Relaxed structures from a DFT study of these cases:
- P on Si's site with added H near the interface of HfO2/SiO2 on Si(001)
- P on Si's site near the interface of HfO2/SiO2 on Si(001)

They can include metastable forms and reference structures, such as a clean host or a free molecule. Learned potentials proposed many of the starting structures, and made any amorphous part.

A periodic cell (H5Hf33O130PSi121, charge +2), relaxed in HSE06:
290
Lattice="10.8885 0 0 0 10.8885 0 1.0762 -0.3654 37.9438" pbc="T T T"
O 2.867 2.726 0.196
Si 4.045 3.849 0.281
O 8.329 8.121 0.251
Si 9.475 9.268 0.255
Si 1.602 1.728 0.412
Si 2.017 7.051 0.356
Si 4.116 9.396 0.41
Si 7.211 6.974 0.488
Si 7.521 1.801 0.561
Si 9.189 3.577 0.608
Si 0.256 8.147 1.53
Si 2.838 0.055 1.608
Si 8.497 0.022 1.702
Si 5.686 2.781 1.652
Si 3.04 5.464 1.704
Si 5.642 8.198 1.733
Si 0.109 2.763 1.847
Si 8.318 5.387 1.791
Si 4.28 1.376 2.966
Si 9.798 6.796 2.98
Si 1.541 9.53 2.983
Si 7.045 9.575 3.028
Si 6.939 4.108 3.148
Si 1.572 4.16 3.05
Si 4.352 6.805 3.111
Si 9.792 1.295 3.181
Si 8.415 8.168 4.344
Si 5.638 0.023 4.365
Si 2.933 2.739 4.355
Si 8.362 2.71 4.42
Si 0.226 5.489 4.419
Si 2.924 8.19 4.364
Si 5.655 5.473 4.517
Si 0.268 10.836 4.473
Si 6.988 1.367 5.75
Si 4.294 9.537 5.746
Si 1.611 1.372 5.77
Si 4.26 4.08 5.771
Si 9.749 4.092 5.754
Si 1.581 6.847 5.755
Si 7.07 6.843 5.783
Si 9.744 9.5 5.768
Si 2.955 0.013 7.133
Si 8.37 0.008 7.072
Si 0.22 2.728 7.118
Si 5.64 2.727 7.104
Si 2.927 5.473 7.099
Si 8.405 5.451 7.133
Si 0.217 8.162 7.128
Si 5.673 8.189 7.123
Si 4.32 1.378 8.49
Si 9.711 1.357 8.455
Si 1.589 4.118 8.457
Si 7.004 4.079 8.455
Si 4.301 6.797 8.472
Si 9.757 6.812 8.498
Si 1.575 9.525 8.471
Si 7.039 9.573 8.467
Si 5.68 0.022 9.845
Si 11.056 -0.022 9.794
Si 8.329 2.713 9.828
Si 2.961 2.766 9.811
Si 5.673 5.427 9.839
Si 11.131 5.457 9.831
Si 2.96 8.174 9.821
Si 8.393 8.21 9.817
Si 1.554 1.375 11.04
Si 9.74 4.052 11.121
Si 6.978 6.876 11.145
Si 1.611 6.812 11.184
Si 4.359 9.517 11.17
Si 9.71 9.548 11.236
Si 7.03 1.333 11.277
Si 4.306 4.108 11.254
Si 2.961 0.071 12.344
Si 8.583 5.687 12.331
Si 11.07 2.643 12.418
Si 11.154 8.2 12.527
P 5.614 2.661 12.618
Si 2.959 5.509 12.62
Si 5.681 8.18 12.621
Si 8.324 -0.068 12.71
H 7.459 4.854 13.214
Si 1.507 4.039 13.704
Si 1.687 9.618 13.728
Si 4.24 1.284 13.897
Si 9.801 1.297 13.9
Si 9.805 6.881 13.935
Si 4.236 6.944 14.037
Si 6.747 3.858 14.231
Si 6.991 9.444 14.161
Si 2.621 2.55 15.063
Si 10.889 5.156 15.052
Si 0.573 0.176 15.15
Si 8.705 2.851 15.206
Si 3.271 8.8 15.229
Si 5.112 10.408 15.232
Si 5.741 5.758 15.354
Si 8.221 7.785 15.446
O 1.613 1.368 15.54
O 9.691 4.112 15.529
O 7.138 6.562 15.553
H 0.756 5.728 16.178
O 3.049 3.341 16.398
O 8.196 2.105 16.543
O 11.199 10.259 16.537
H 5.388 0.01 16.609
O 2.478 8.679 16.669
O 5.074 5.52 16.793
O 8.838 8.013 16.934
Si 1.264 9.373 17.543
O 6.487 3.593 17.72
Si 7.841 2.73 18.019
Si 2.579 3.37 17.967
O 10.039 5.902 17.972
O 1.063 3.984 18.057
Si 5.321 4.645 18.145
O 11.184 8.243 18.148
Si 9.759 7.48 18.199
O 9.218 3.485 18.439
O 2.645 1.874 18.526
O 3.842 4.169 18.621
Si 10.499 4.494 18.667
O 1.935 10.264 18.693
O 7.353 1.59 19.013
O 5.987 5.515 19.309
Si 2.053 0.766 19.544
O 8.997 7.746 19.61
O 11.447 1.287 19.899
O 6.644 10.106 19.974
O 10.709 4.731 20.219
Si 7.502 0.576 20.27
O 9.11 0.321 20.369
O 2.937 0.605 20.864
Si 6.396 5.188 20.853
Si 10.364 1.055 21.057
O 7.831 4.52 21.095
Si 9.194 8.003 21.218
Hf 5.987 8.831 21.331
O 5.275 4.174 21.456
O 6.393 6.679 21.497
O 10.379 8.952 21.547
O 7.082 1.211 21.673
O 3.248 5.774 21.668
O 4.142 8.24 21.815
O 10.022 2.437 21.895
Hf 9.713 4.48 21.867
O 7.863 8.592 22.034
O 9.306 6.592 22.054
O 1.555 7.719 22.141
O 2.858 3.161 22.181
Si 3.881 4.39 22.215
O 10.979 0.28 22.335
Si 3.019 7.212 22.359
O 5.384 10.294 22.596
Hf 3.148 1.054 22.801
Hf 0.69 9.244 23.117
O 11.283 4.829 23.155
Hf 7.582 6.676 23.343
O 2.58 9.974 23.272
Hf 6.576 0.865 23.567
O 4.895 1.967 23.597
O 1.573 1.827 23.707
O 6.474 5.048 23.821
O 3.831 4.632 23.861
O 8.858 4.889 23.941
Hf 10.428 1.551 23.969
O 8.401 2.008 24.014
O 3.357 7.249 24.03
O 5.878 7.651 24.024
Hf 1.839 3.841 24.189
Hf 4.427 9.228 24.153
Hf 10.427 6.05 24.749
O 11.464 7.842 24.651
O 10.64 10.621 24.739
O 8.737 7.465 24.791
O 6.212 10.173 24.914
Hf 7.493 3.634 25.023
Hf 5.042 5.949 24.99
O 3.704 0.347 25.058
O 11.005 3.081 25.261
O 6.576 1.698 25.549
O 1.378 5.5 25.464
Hf 4.538 2.213 25.73
O 2.709 3.017 25.894
O 5.58 4.033 25.92
Hf 2.153 7.334 26.017
O 3.706 8.793 26.038
O 6.699 6.287 26.323
O 3.755 6.051 26.507
O 8.603 9.785 26.531
O 9.787 6.011 26.617
Hf 6.818 -0.236 26.782
Hf 8.3 7.601 26.798
Hf 10.522 10.444 26.798
O 1.452 0.789 26.861
O 7.982 3.772 26.914
O 1.275 9.134 26.875
Hf 3.01 10.488 26.924
O 9.926 1.474 27.045
Hf 0.931 2.726 27.173
O 4.688 0.903 27.35
O 6.512 8.824 27.573
Hf 6.508 4.936 27.901
O 9.971 7.947 28.03
O 1.938 6.913 28.068
O 7.259 1.152 28.197
O 10.382 3.928 28.211
O 2.243 3.795 28.324
Hf 8.868 2.512 28.387
O 4.91 3.681 28.452
Hf 3.373 5.482 28.493
O 8.02 6.191 28.549
Hf 9.952 5.871 28.758
O 5.214 6.403 28.849
O 2.765 9.73 28.876
O 10.621 10.342 28.874
Hf 0.83 8.525 28.98
Hf 5.594 1.896 29.21
O 0.921 1.881 29.363
O 7.295 3.483 29.415
Hf 5.772 8.339 29.403
O 5.4 10.486 29.644
O 3.732 1.518 29.909
O 11.065 6.95 30.119
Hf 2.355 2.981 30.209
O 9.264 1.884 30.275
O 2.898 5.117 30.378
O 7.381 8.224 30.391
Hf 3.607 10.375 30.525
Hf 10.891 0.498 30.588
O 9.542 4.658 30.771
O 4.415 8.492 30.905
O 0.908 9.371 30.886
O 5.859 2.499 31.252
Hf 7.928 3.252 31.404
O 1.944 0.862 31.612
O 1.069 3.7 31.671
Si 10.589 4.507 31.98
Si 7.719 8.422 31.954
O 3.517 3.401 32.067
O 7.078 4.929 32.105
Hf 11.165 7.873 32.137
O 9.178 7.862 32.216
O 9.884 0.106 32.284
O 2.406 7.225 32.267
O 7.468 9.966 32.335
Si 4.831 2.605 32.516
Hf 2.524 5.201 32.458
O 11.248 5.825 32.623
O 7.825 1.724 32.653
O 3.216 9.852 32.705
O 6.515 7.601 32.773
Si 8.418 0.26 32.931
O 4.249 1.133 32.898
Si 2.743 0.484 32.997
O 4.738 5.965 32.961
Hf 4.066 7.968 32.963
O 9.793 3.601 33.101
Si 6.386 5.953 33.105
O 5.431 3.312 33.859
O 11.202 8.711 33.943
O 1.926 0.789 34.322
O 2.44 5.218 34.426
O 7.195 5.85 34.523
O 8.277 0.075 34.559
Si 9.998 3.443 34.75
O 3.428 7.635 34.83
O 11.518 2.889 35.118
O 8.813 2.51 35.291
O 9.638 4.908 35.319
O 9.274 7.461 35.277
O 3.495 2.527 35.369
Si 5.117 2.787 35.377
Si 2.456 6.47 35.435
Si 10.768 8.135 35.367
O 6.213 1.576 35.536
Si 1.962 1.954 35.452
Si 8.492 6.061 35.48
Si 7.824 1.249 35.56
O 11.846 7 35.767
O 5.44 3.787 36.635
O 10.804 9.221 36.617
O 1.874 1.257 36.921
O 2.888 5.897 36.906
O 7.868 6.003 36.986
O 8.151 0.79 37.074
H 5.842 9.604 37.149
H 10.762 3.647 37.234
O 4.103 7.901 37.909

A periodic cell (H5Hf33O130PSi121, charge +2), relaxed in HSE06:
290
Lattice="10.8885 0 0 0 10.8885 0 1.0762 -0.3654 37.9438" pbc="T T T"
O 2.856 2.734 0.2
Si 9.467 9.27 0.249
Si 4.036 3.854 0.276
O 8.321 8.123 0.256
Si 1.594 1.732 0.411
Si 2.01 7.053 0.351
Si 4.109 9.399 0.412
Si 7.202 6.975 0.485
Si 7.514 1.804 0.557
Si 9.182 3.58 0.608
Si 0.249 8.149 1.53
Si 2.83 0.06 1.611
Si 5.677 2.787 1.649
Si 8.491 0.024 1.702
Si 3.031 5.469 1.706
Si 5.635 8.2 1.736
Si 8.306 5.386 1.795
Si 0.1 2.764 1.85
Si 4.272 1.387 2.964
Si 1.563 4.165 3.049
Si 9.786 6.801 2.977
Si 1.53 9.535 2.981
Si 7.04 9.579 3.028
Si 4.342 6.809 3.113
Si 9.784 1.295 3.183
Si 6.924 4.109 3.151
Si 5.635 0.036 4.363
Si 2.924 2.745 4.359
Si 8.346 2.707 4.421
Si 0.212 5.492 4.417
Si 2.913 8.197 4.366
Si 8.41 8.173 4.35
Si 5.644 5.478 4.523
Si 0.258 10.834 4.48
Si 9.728 4.098 5.744
Si 4.283 9.557 5.734
Si 1.603 1.374 5.769
Si 6.99 1.358 5.764
Si 4.253 4.082 5.776
Si 7.063 6.847 5.785
Si 1.563 6.854 5.751
Si 9.739 9.498 5.782
Si 2.951 0.02 7.139
Si 8.368 -0.004 7.103
Si 5.639 2.73 7.106
Si 11.075 2.717 7.102
Si 2.907 5.475 7.096
Si 8.398 5.454 7.139
Si 0.209 8.159 7.149
Si 5.677 8.224 7.107
Si 1.513 4.145 8.426
Si 4.264 6.858 8.425
Si 4.325 1.385 8.492
Si 9.703 1.36 8.479
Si 7 4.074 8.459
Si 9.734 6.817 8.517
Si 1.563 9.543 8.478
Si 7.033 9.565 8.505
Si 11.06 -0.018 9.825
Si 2.889 2.756 9.752
Si 5.694 5.522 9.771
Si 2.946 8.196 9.834
Si 5.673 0.029 9.874
Si 8.34 2.727 9.859
Si 11.081 5.445 9.861
Si 8.37 8.181 9.871
Si 4.005 4.446 10.896
Si 1.568 1.372 11.085
Si 9.703 4.072 11.19
Si 1.565 6.836 11.171
Si 7.001 6.819 11.229
Si 4.366 9.512 11.192
Si 7.106 1.272 11.297
Si 9.729 9.517 11.258
H 5.029 3.276 12.11
Si 3.004 0.071 12.392
Si 11.067 2.641 12.434
Si 8.348 5.428 12.556
Si 2.927 5.561 12.619
Si 5.694 8.174 12.633
Si 11.119 8.156 12.575
Si 8.383 -0.102 12.735
P 5.917 2.462 12.908
Si 1.548 4.022 13.693
Si 1.703 9.581 13.739
Si 9.828 1.295 13.939
Si 9.752 6.776 13.931
Si 4.31 1.209 14.015
Si 4.275 6.915 14.046
Si 7.089 4.087 14.091
Si 7.027 9.424 14.175
Si 2.67 2.542 15.074
Si 10.976 5.162 15.085
Si 0.609 0.158 15.159
Si 8.794 2.908 15.242
Si 3.286 8.743 15.245
Si 5.822 5.719 15.331
Si 5.14 10.314 15.309
O 1.662 1.348 15.518
Si 8.262 7.783 15.472
O 9.897 4.046 15.657
O 7.103 6.657 15.681
H 0.88 5.799 16.153
O 3.038 3.351 16.408
O 8.216 2.14 16.541
O 11.244 10.253 16.555
H 5.419 -0.123 16.699
O 5.095 5.409 16.732
O 2.491 8.63 16.684
O 8.901 8.053 16.944
Si 1.298 9.357 17.559
O 6.492 3.554 17.797
Si 7.863 2.715 18.032
Si 2.584 3.375 17.979
O 10.058 5.907 17.964
O 1.072 3.986 18.078
Si 5.329 4.626 18.139
Si 9.79 7.486 18.211
O 11.218 8.244 18.194
O 2.658 1.876 18.53
O 9.226 3.486 18.472
O 3.844 4.177 18.63
Si 10.505 4.5 18.67
O 1.99 10.254 18.693
O 7.407 1.535 18.994
O 5.976 5.537 19.289
Si 2.076 0.758 19.541
O 9.014 7.737 19.619
O 0.572 1.259 19.888
O 6.66 10.081 19.973
O 10.714 4.753 20.223
Si 7.525 0.546 20.268
O 9.129 0.283 20.392
Si 6.395 5.192 20.828
O 2.955 0.604 20.865
Si 10.383 1.037 21.053
O 7.83 4.524 21.079
Si 9.2 7.995 21.226
Hf 5.992 8.817 21.328
O 5.277 4.175 21.439
O 6.392 6.675 21.492
O 10.377 8.948 21.569
O 7.092 1.196 21.662
O 3.248 5.77 21.668
O 4.145 8.236 21.832
O 10.033 2.425 21.881
Hf 9.711 4.47 21.857
O 7.865 8.579 22.039
O 9.312 6.583 22.063
O 1.557 7.714 22.145
O 2.862 3.156 22.176
Si 3.887 4.385 22.206
O 11.012 0.279 22.335
Si 3.02 7.205 22.363
O 5.393 10.285 22.592
Hf 3.153 1.05 22.8
Hf 0.697 9.241 23.123
O 11.282 4.817 23.152
Hf 7.583 6.663 23.339
O 2.588 9.97 23.275
Hf 6.582 0.858 23.556
O 4.901 1.961 23.59
O 1.582 1.827 23.711
O 6.475 5.036 23.822
O 3.839 4.623 23.855
O 8.859 4.88 23.939
Hf 10.436 1.55 23.96
O 8.408 2.004 24.006
O 3.357 7.239 24.034
O 5.88 7.639 24.025
Hf 4.433 9.219 24.147
Hf 1.845 3.839 24.184
Hf 10.428 6.044 24.741
O 11.465 7.838 24.655
O 10.642 10.621 24.737
O 8.735 7.456 24.788
O 6.217 10.168 24.909
Hf 7.497 3.626 25.02
Hf 5.043 5.94 24.989
O 3.709 0.346 25.059
O 11.007 3.076 25.259
O 6.58 1.692 25.543
O 1.38 5.496 25.459
Hf 4.541 2.209 25.724
O 2.714 3.016 25.893
O 5.584 4.027 25.924
Hf 2.155 7.329 26.015
O 3.707 8.789 26.035
O 6.699 6.284 26.323
O 3.756 6.044 26.507
O 8.608 9.779 26.526
O 9.788 6.005 26.612
Hf 6.825 -0.239 26.774
Hf 8.302 7.595 26.791
Hf 10.525 10.441 26.793
O 1.455 0.786 26.86
O 7.984 3.767 26.913
O 1.278 9.131 26.873
Hf 3.014 10.485 26.918
O 9.928 1.47 27.045
Hf 0.933 2.723 27.166
O 4.689 0.904 27.35
O 6.514 8.824 27.571
Hf 6.509 4.932 27.898
O 9.974 7.941 28.026
O 1.937 6.908 28.067
O 7.259 1.148 28.194
O 10.384 3.924 28.21
O 2.242 3.791 28.324
Hf 8.869 2.509 28.384
O 4.909 3.681 28.456
Hf 3.375 5.478 28.491
O 8.023 6.186 28.547
Hf 9.955 5.868 28.751
O 5.215 6.402 28.848
O 2.768 9.725 28.873
O 10.621 10.337 28.872
Hf 0.832 8.521 28.976
Hf 5.593 1.891 29.204
O 0.92 1.876 29.365
O 7.294 3.477 29.413
Hf 5.772 8.338 29.398
O 5.398 10.484 29.645
O 3.731 1.515 29.91
O 11.063 6.948 30.119
Hf 2.354 2.978 30.206
O 9.262 1.879 30.274
O 2.895 5.115 30.378
O 7.38 8.224 30.388
Hf 3.605 10.372 30.522
Hf 10.89 0.494 30.584
O 9.54 4.651 30.772
O 4.415 8.489 30.905
O 0.91 9.368 30.884
O 5.858 2.494 31.251
Hf 7.927 3.247 31.398
O 1.943 0.858 31.613
O 1.069 3.697 31.672
Si 10.588 4.504 31.979
Si 7.717 8.42 31.951
O 3.515 3.399 32.066
O 7.077 4.925 32.104
Hf 11.163 7.87 32.13
O 9.175 7.861 32.216
O 9.884 0.102 32.284
O 2.404 7.223 32.266
O 7.466 9.964 32.336
Si 4.83 2.602 32.513
Hf 2.522 5.199 32.453
O 11.247 5.822 32.622
O 7.826 1.724 32.656
O 3.217 9.85 32.706
O 6.514 7.598 32.771
Si 8.417 0.258 32.93
O 4.247 1.133 32.905
Si 2.742 0.481 32.996
O 4.737 5.962 32.96
Hf 4.065 7.966 32.956
O 9.794 3.599 33.104
Si 6.384 5.95 33.102
O 5.428 3.311 33.858
O 11.2 8.708 33.939
O 1.924 0.787 34.322
O 2.436 5.216 34.424
O 7.192 5.848 34.522
O 8.275 0.074 34.559
Si 9.996 3.442 34.75
O 3.427 7.635 34.829
O 11.515 2.888 35.123
O 8.811 2.51 35.296
O 9.635 4.907 35.324
O 9.271 7.46 35.278
Si 1.958 1.952 35.45
O 3.491 2.525 35.374
Si 5.113 2.787 35.373
Si 2.454 6.471 35.429
Si 10.766 8.133 35.362
O 6.21 1.578 35.539
Si 8.489 6.059 35.477
Si 7.821 1.25 35.557
O 11.844 7.001 35.77
O 5.433 3.79 36.633
O 10.797 9.22 36.614
O 1.868 1.256 36.922
O 2.886 5.899 36.903
O 7.861 6.005 36.985
O 8.145 0.79 37.073
H 10.756 3.656 37.238
H 5.836 9.609 37.153
O 4.094 7.907 37.913

A periodic cell (H5Hf33O130PSi121, charge +1, net moment 1 μB), relaxed in HSE06:
290
Lattice="10.8885 0 0 0 10.8885 0 1.0762 -0.3654 37.9438" pbc="T T T"
O 2.85 2.736 0.178
O 8.314 8.124 0.233
Si 4.029 3.857 0.282
Si 9.461 9.272 0.258
Si 1.592 1.734 0.419
Si 2.003 7.059 0.365
Si 4.102 9.401 0.42
Si 7.198 6.979 0.493
Si 7.507 1.805 0.571
Si 9.174 3.581 0.618
Si 0.24 8.153 1.535
Si 2.825 0.062 1.617
Si 5.668 2.792 1.65
Si 8.484 0.024 1.707
Si 3.025 5.471 1.71
Si 5.629 8.202 1.739
Si 8.302 5.392 1.798
Si 0.097 2.766 1.853
Si 4.266 1.393 2.97
Si 9.781 6.804 2.986
Si 1.522 9.539 2.989
Si 7.032 9.581 3.037
Si 1.556 4.168 3.058
Si 4.336 6.811 3.119
Si 9.778 1.298 3.187
Si 6.914 4.115 3.151
Si 5.628 0.043 4.364
Si 2.919 2.749 4.365
Si 8.335 2.711 4.418
Si 0.207 5.497 4.424
Si 2.906 8.2 4.37
Si 8.401 8.174 4.357
Si 5.637 5.48 4.527
Si 0.251 10.84 4.486
Si 9.711 4.101 5.743
Si 4.278 9.568 5.733
Si 1.594 1.383 5.777
Si 6.981 1.366 5.77
Si 4.245 4.088 5.787
Si 1.56 6.855 5.761
Si 7.051 6.851 5.794
Si 9.73 9.502 5.787
Si 2.946 0.028 7.142
Si 8.36 0.002 7.107
Si 5.633 2.734 7.116
Si 11.06 2.731 7.097
Si 2.901 5.481 7.106
Si 8.385 5.454 7.144
Si 5.659 8.235 7.104
Si 11.09 8.164 7.15
Si 1.513 4.128 8.427
Si 4.282 6.857 8.429
Si 4.314 1.39 8.505
Si 9.704 1.361 8.481
Si 6.992 4.081 8.477
Si 9.732 6.813 8.518
Si 1.565 9.54 8.479
Si 7.027 9.563 8.507
Si 2.886 2.779 9.749
Si 11.062 -0.019 9.826
Si 5.661 5.517 9.771
Si 2.945 8.19 9.83
Si 5.676 0.033 9.878
Si 8.336 2.72 9.861
Si 11.086 5.446 9.857
Si 8.366 8.176 9.871
Si 4.103 4.33 11.012
Si 1.581 1.374 11.072
Si 9.706 4.071 11.184
Si 1.557 6.843 11.179
Si 6.992 6.803 11.215
Si 4.364 9.51 11.188
Si 7.107 1.272 11.312
Si 9.724 9.518 11.256
H 5.015 3.351 12.015
Si 3.011 0.077 12.391
Si 11.077 2.641 12.425
Si 8.345 5.422 12.55
Si 2.917 5.567 12.581
Si 5.691 8.162 12.625
Si 11.112 8.163 12.564
Si 8.384 -0.101 12.734
P 5.976 2.414 12.948
Si 1.563 4.024 13.682
Si 1.71 9.576 13.731
Si 9.837 1.295 13.93
Si 9.755 6.768 13.921
Si 4.34 1.212 14.004
Si 4.267 6.892 14.03
Si 7.102 4.064 14.086
Si 7.024 9.417 14.165
Si 0.622 0.16 15.145
Si 2.686 2.535 15.053
Si 10.989 5.156 15.072
Si 8.815 2.914 15.237
Si 3.291 8.724 15.233
Si 5.833 5.708 15.308
Si 5.134 10.3 15.3
O 1.675 1.348 15.52
Si 8.261 7.776 15.455
O 9.921 4.042 15.68
O 7.101 6.654 15.689
H 0.885 5.807 16.14
O 3.049 3.343 16.399
O 8.241 2.142 16.544
O 11.253 10.261 16.553
H 5.412 -0.15 16.695
O 5.108 5.396 16.72
O 2.493 8.62 16.682
O 8.9 8.046 16.939
Si 1.304 9.356 17.543
O 6.508 3.551 17.813
Si 7.882 2.714 18.025
Si 2.598 3.371 17.962
O 10.067 5.91 17.977
O 1.087 3.985 18.085
Si 5.337 4.623 18.122
Si 9.794 7.491 18.198
O 11.218 8.254 18.197
O 2.667 1.875 18.531
O 9.239 3.484 18.492
O 3.857 4.169 18.625
Si 10.52 4.5 18.663
O 1.993 10.246 18.693
O 7.429 1.534 18.995
O 5.974 5.536 19.286
Si 2.08 0.753 19.527
O 9.021 7.739 19.618
O 0.577 1.257 19.886
O 6.666 10.083 19.975
O 10.726 4.75 20.225
Si 7.535 0.548 20.265
O 9.135 0.274 20.409
Si 6.392 5.189 20.819
O 2.953 0.603 20.863
Si 10.393 1.035 21.051
O 7.829 4.529 21.089
Si 9.203 7.991 21.221
Hf 5.997 8.813 21.317
O 5.279 4.172 21.442
O 6.385 6.67 21.492
O 10.372 8.948 21.585
O 7.095 1.198 21.661
O 3.251 5.771 21.67
Hf 9.717 4.469 21.844
O 10.039 2.421 21.884
O 4.151 8.238 21.853
O 7.863 8.57 22.036
O 9.317 6.58 22.064
O 1.56 7.715 22.149
O 2.86 3.158 22.177
Si 3.889 4.384 22.205
O 11.028 0.28 22.334
Si 3.022 7.204 22.368
O 5.404 10.278 22.588
Hf 3.15 1.049 22.789
Hf 0.7 9.242 23.125
O 11.281 4.814 23.154
Hf 7.583 6.654 23.331
O 2.593 9.971 23.278
Hf 6.584 0.856 23.549
O 4.9 1.955 23.585
O 1.586 1.828 23.715
O 6.475 5.03 23.826
O 3.84 4.62 23.855
O 8.859 4.878 23.942
Hf 10.439 1.551 23.955
O 8.41 2.002 24.008
O 3.356 7.233 24.04
O 5.882 7.63 24.032
Hf 4.439 9.213 24.14
Hf 1.846 3.839 24.184
Hf 10.428 6.044 24.738
O 11.464 7.839 24.658
O 10.642 10.623 24.736
O 8.732 7.452 24.786
O 6.219 10.165 24.906
Hf 7.5 3.623 25.02
Hf 5.045 5.937 24.992
O 3.712 0.344 25.063
O 11.008 3.073 25.261
O 6.58 1.69 25.539
O 1.379 5.495 25.459
Hf 4.541 2.205 25.719
O 2.715 3.016 25.895
O 5.585 4.023 25.928
Hf 2.156 7.328 26.015
O 3.709 8.787 26.032
O 6.698 6.283 26.329
O 3.756 6.041 26.509
O 8.61 9.778 26.526
O 9.788 6.007 26.61
Hf 6.827 -0.237 26.77
Hf 8.302 7.593 26.789
Hf 10.528 10.441 26.794
O 1.458 0.785 26.861
O 7.985 3.767 26.914
O 1.28 9.131 26.874
Hf 3.018 10.483 26.917
O 9.93 1.469 27.049
Hf 0.935 2.721 27.167
O 4.691 0.906 27.351
O 6.511 8.829 27.571
Hf 6.51 4.931 27.9
O 9.976 7.942 28.025
O 1.941 6.91 28.068
O 7.26 1.149 28.192
O 10.385 3.924 28.208
O 2.242 3.793 28.324
Hf 8.871 2.509 28.386
O 4.91 3.686 28.464
Hf 3.377 5.478 28.495
O 8.025 6.186 28.548
Hf 9.957 5.868 28.751
O 5.217 6.406 28.85
O 2.771 9.727 28.875
O 10.622 10.337 28.872
Hf 0.833 8.521 28.978
Hf 5.594 1.892 29.208
O 0.921 1.877 29.364
O 7.296 3.478 29.414
Hf 5.769 8.343 29.399
O 5.401 10.492 29.651
O 3.73 1.518 29.906
O 11.065 6.947 30.116
Hf 2.354 2.98 30.209
O 9.265 1.88 30.274
O 2.895 5.115 30.379
O 7.378 8.226 30.386
Hf 3.606 10.376 30.527
Hf 10.891 0.494 30.586
O 9.542 4.654 30.768
O 4.415 8.494 30.904
O 0.908 9.368 30.885
O 5.856 2.499 31.251
Hf 7.928 3.25 31.403
O 1.942 0.858 31.611
O 1.067 3.697 31.672
Si 10.587 4.505 31.979
Si 7.717 8.419 31.951
O 3.514 3.399 32.066
O 7.075 4.928 32.101
Hf 11.164 7.872 32.139
O 9.176 7.857 32.206
O 9.883 0.104 32.283
O 2.404 7.224 32.264
O 7.469 9.962 32.335
Si 4.829 2.604 32.516
Hf 2.522 5.199 32.46
O 7.823 1.72 32.645
O 11.247 5.823 32.621
O 3.212 9.85 32.705
O 6.514 7.598 32.769
Si 8.416 0.258 32.933
O 4.246 1.13 32.892
Si 2.739 0.482 32.998
O 4.736 5.964 32.958
Hf 4.063 7.966 32.963
O 9.787 3.602 33.099
Si 6.384 5.95 33.105
O 5.427 3.311 33.858
O 11.191 8.714 33.938
O 1.92 0.788 34.32
O 2.439 5.221 34.425
O 7.19 5.848 34.521
O 8.27 0.078 34.558
Si 9.992 3.444 34.752
O 3.423 7.636 34.825
O 11.513 2.888 35.111
O 8.803 2.512 35.282
O 9.632 4.911 35.315
O 9.265 7.462 35.266
O 3.487 2.526 35.357
Si 5.11 2.79 35.38
Si 2.45 6.473 35.438
Si 10.758 8.139 35.367
O 6.206 1.577 35.532
Si 1.955 1.952 35.455
Si 8.485 6.062 35.484
Si 7.817 1.251 35.565
O 11.837 7 35.752
O 5.429 3.794 36.631
O 10.796 9.222 36.614
O 1.866 1.257 36.92
O 2.877 5.906 36.907
O 7.858 6.006 36.985
O 8.147 0.796 37.074
H 10.736 3.642 37.236
H 5.826 9.609 37.157
O 4.089 7.907 37.907
